crystal & case & theory & force pulling the AlF back (at 59.94 fs) [eV/Å] & force pulling the AlF back (at 72.04 fs) [eV/Å] & force pulling the AlF back (at 87.09 fs) [eV/Å] & force pulling the AlF back (at 105.87 fs) [eV/Å] & force pulling the AlF back (at 122.83 fs) [eV/Å] & force pulling the AlF back (at 140.15 fs) [eV/Å] \\
\hline
fluorinated α-Al2O3(1-102), with 8.2 terminal F and 8.2 bridging F per nm² & recoil ejection of AlF from the surface, kick along the outward normal to the group AlF as a whole with ligands that it shared with its neighbours, which has 5 Al-O and 2 F-Al bonds to the surface and whose Al lies 3.19 Å below the highest atom, 1.22 nm² cell at 0 K, one trajectory after a recoil of 21.16 eV & r²SCAN molecular dynamics & 2.61 & 1.29 & 3.46 & -7.61 & -2.89 & 5.67 \\